Computed values

ZrIrGa5 (P4/mmm), Ta(Zr), 1 in 4 by r2SCAN -> average DOS within approximately ±0.4 eV of the Fermi level 0.364 states/eV per atom
Y2CrMoCSi2 (Cm), Mn(Cr), 1 in 4 by PBEsol -> average DOS within approximately ±0.4 eV of the Fermi level 0.430 states/eV per atom, spin polarization near EF 1.39 %, total spin moment per cell 0.432 Bohr magnetons, maximum site-projected spin moment 0.494 Bohr magnetons
AsS (C2/m), neutral S-on-As antisite, 36-atom cell by HSE06+D3(BJ) -> average DOS within approximately ±0.4 eV of the Fermi level 0.088 states/eV per atom
Rh12CoNi3 (P4/mmm) by vdW-DF -> average DOS within approximately ±0.4 eV of the Fermi level 1.485 states/eV per atom, spin polarization near EF -5.18 %, maximum site-projected spin moment 1.818 Bohr magnetons
A15 V3Al, In(Al), 12.5% In by r2SCAN+D3(BJ) -> average DOS within approximately ±0.4 eV of the Fermi level 1.349 states/eV per atom
YCuSi (P63/mmc), neutral Y(i), 24-atom cell by r2SCAN -> average DOS within approximately ±0.4 eV of the Fermi level 0.442 states/eV per atom
AgCuAuI4 (C2) by OFR2 -> average DOS within approximately ±0.4 eV of the Fermi level 0.752 states/eV per atom
YAlI (C2/m) by GAM -> average DOS within approximately ±0.4 eV of the Fermi level 0.357 states/eV per atom
FeCo6P4 (P-6m2), neutral V(Co) (4-fold site), 33-atom cell by PBEsol (remark: not the ground state) -> average DOS within approximately ±0.4 eV of the Fermi level 0.787 states/eV per atom, spin polarization near EF -32.24 %, total spin moment per cell 6.297 Bohr magnetons, maximum site-projected spin moment 2.702 Bohr magnetons
Hf2Ta2TeSe (Imma) by LDA -> average DOS within approximately ±0.4 eV of the Fermi level 0.633 states/eV per atom
Zr3As2 (Pnma) by PBEsol -> average DOS within approximately ±0.4 eV of the Fermi level 0.543 states/eV per atom
In3Te4 (R-3m) by optB88-vdW -> average DOS within approximately ±0.4 eV of the Fermi level 0.260 states/eV per atom
Ti2As (P31m), neutral V(Ti) (12-fold site), 54-atom cell by LDA -> average DOS within approximately ±0.4 eV of the Fermi level 0.813 states/eV per atom
Ca2La4As3N2 (I4/mmm), neutral As(N), 33-atom cell by HSE06 -> average DOS within approximately ±0.4 eV of the Fermi level 0.197 states/eV per atom
MgY6Ru5 (C2/m), Fe(Ru) (site 3 of 3), 1 in 10 by HSE12s -> average DOS within approximately ±0.4 eV of the Fermi level 0.437 states/eV per atom, spin polarization near EF -2.03 %, total spin moment per cell 3.163 Bohr magnetons, maximum site-projected spin moment 3.601 Bohr magnetons
Y3Pd2Sn3 (P31m), Pt(Pd), 1 in 6 by MVS -> average DOS within approximately ±0.4 eV of the Fermi level 0.469 states/eV per atom
Ca4Au3Sb (I4/mmm), neutral Sb(Au) (8-fold site), 32-atom cell by r2SCAN+D3(BJ)-ATM+SOC -> average DOS within approximately ±0.4 eV of the Fermi level 0.342 states/eV per atom
Ni2Si (Pmmn), neutral Ni(Si), 36-atom cell by r2SCAN -> average DOS within approximately ±0.4 eV of the Fermi level 0.624 states/eV per atom
Ta2MoCo8Ni (P3m1), neutral Co vacancy (next to 6 Co, 2 Mo, 1 Ni and 3 Ta), 36-atom cell by PBEsol -> average DOS within approximately ±0.4 eV of the Fermi level 1.310 states/eV per atom, spin polarization near EF -17.28 %, total spin moment per cell 11.38 Bohr magnetons, maximum site-projected spin moment 1.220 Bohr magnetons
Au4Ag2Cd3 (C2/m) by PBEsol -> average DOS within approximately ±0.4 eV of the Fermi level 0.316 states/eV per atom
SnGe11 (R3), neutral Ge(Sn), 48-atom cell by LDA -> average DOS within approximately ±0.4 eV of the Fermi level 0.055 states/eV per atom
Sc4O (C2/c), vanadium substitutional on scandium (14-fold site), 1 in 24 by HSE06 -> average DOS within approximately ±0.4 eV of the Fermi level 0.549 states/eV per atom, spin polarization near EF -5.69 %, total spin moment per cell 3.248 Bohr magnetons, maximum site-projected spin moment 2.132 Bohr magnetons
ScRuGa (P-62m), neutral V(Ga) (next to 3 Ru and 6 Sc), 27-atom cell by PBEsol -> average DOS within approximately ±0.4 eV of the Fermi level 0.558 states/eV per atom
NbW3S3Se5 (P3m1), neutral V(S) (site 1 of 3), 36-atom cell by r2SCAN+rVV10 -> average DOS within approximately ±0.4 eV of the Fermi level 0.283 states/eV per atom
Nb2VCN2 (Pm), P(C) (site 1 of 2), 1 in 4 by PBEsol -> average DOS within approximately ±0.4 eV of the Fermi level 0.451 states/eV per atom
Y2Cu3Si (Pmm2) by optB86b-vdW -> average DOS within approximately ±0.4 eV of the Fermi level 0.614 states/eV per atom
RhNiCuZn (F-43m), Co(Cu), 1 in 8 by r2SCAN -> average DOS within approximately ±0.4 eV of the Fermi level 0.814 states/eV per atom, spin polarization near EF -48.63 %, total spin moment per cell 7.598 Bohr magnetons, maximum site-projected spin moment 2.368 Bohr magnetons
SnSbAs2 (R3m), Pb(Sn), 1 in 7 by LDA -> average DOS within approximately ±0.4 eV of the Fermi level 0.385 states/eV per atom
Mg3Au2Zn4 (C2/m) by LDA -> average DOS within approximately ±0.4 eV of the Fermi level 0.304 states/eV per atom
Ba4Rh2AuZn (P-6m2) by r2SCAN -> average DOS within approximately ±0.4 eV of the Fermi level 0.744 states/eV per atom
Ag4Pd2InSb (Immm) by optB88-vdW -> average DOS within approximately ±0.4 eV of the Fermi level 0.363 states/eV per atom
Pd5Au2Cu (I4/mmm), Pt(Pd) (next to 4 Au and 8 Pd), 1 in 20 by LDA -> average DOS within approximately ±0.4 eV of the Fermi level 1.107 states/eV per atom